Simulation summary

Calculations on tungsten at the Σ3 (111)[1-10] symmetric tilt grain boundary in fcc rhodium (substituting for Rh in the grain-boundary plane, one solute per 0.75 nm² of GB area) with r2SCAN meta-GGA (remark: this method missed its lab check) yield a segregation energy from a substitutional site in bulk Rh (negative if bound) of -0.02 eV.